FeCo4Pd (P6/mmm) was studied in PET-OMat-S (machine-learned potential) (remark: without LO-TO splitting), where its top optical phonon equals 282 cm-1.
Within DFT-PBEsol, Co2AlPb2 (P-3m1) (remark: without LO-TO splitting) is found to have a top optical phonon of 369 cm-1.
KNa4Br5 (Immm) was studied in PET-OMat-S (machine-learned potential) (remark: without LO-TO splitting), where its top optical phonon equals 172 cm-1.
Within MACE-MPA-0 (machine-learned potential), Na$_{2}$IrBr$_{5}$ (P4/mmm) (remark: without LO-TO splitting) is found to have a top optical phonon of 247 cm-1.
Zr2N2BrI (Pmm2) was studied in rev-vdW-DF2 (remark: without LO-TO splitting), where its top optical phonon equals 633 cm-1.
PtNi$_{2}$Ge$_{4}$ (R-3m) was studied in PET-OMat-S (machine-learned potential) (remark: without LO-TO splitting), where its top optical phonon equals 241 cm-1.
Ge$_{4}$STe$_{3}$ (R3m) was studied in DFT-PBEsol (remark: without LO-TO splitting), where its top optical phonon equals 231 cm-1.
Within SevenNet-l3i5 (machine-learned potential), MgCu7O8 (Cm) (remark: doubtful: it relaxed to a cell whose proportions differ from the given one's by over 8%; without LO-TO splitting) is found to have a top optical phonon of 502 cm-1.